DFT results

compound	symmetry	case	theory	remark	result
Mg4TiAg	P4/mmm	-	TM	-	D(E) averaged from about 0.2 eV below to about 0.2 eV above E_F 0.624 states/eV per atom
Ta2MnVPt4	Cmmm	-	PBEsol	-	D(E) averaged from about 0.2 eV below to about 0.2 eV above E_F 0.640 states/eV per atom; spin polarisation of the electronic states near the Fermi level 9.77 %; largest local spin magnetic moment μ_spin 2.706 Bohr magnetons
Ti2Co3Al	R-3m	in the unit cell of Sc2Co3Al	HSE06	doubtful: it relaxed to a cell whose proportions differ from the given one's by over 8%	D(E) averaged from about 0.2 eV below to about 0.2 eV above E_F 0.454 states/eV per atom
CaYIr4	F-43m	(001) in-plane biaxial strain of +1%	PBEsol	-	D(E) averaged from about 0.2 eV below to about 0.2 eV above E_F 0.901 states/eV per atom; ΔE vs. the undeformed cell 2.806 meV/atom; average of the two in-plane principal stresses (tension taken as positive) 2.565 GPa
Ta3AlC	Cmcm	in the unit cell of Ta3GaC	HSE06	-	D(E) averaged from about 0.2 eV below to about 0.2 eV above E_F 0.290 states/eV per atom
TiW3B4	Pmm2	-	LAK	-	D(E) averaged from about 0.2 eV below to about 0.2 eV above E_F 0.314 states/eV per atom
Si5C2Ge3	Cm	-	r²SCAN	-	D(E) averaged from about 0.2 eV below to about 0.2 eV above E_F 0.064 states/eV per atom
NbMo2	Cmcm	-	HISS+SOC	-	D(E) averaged from about 0.2 eV below to about 0.2 eV above E_F 0.357 states/eV per atom